DFT results

Compound  Symmetry  Method  Volume [Å³ per atom]
Al1 Ca2 La1 N1  Cmmm  DFT (PBEsol)  23.6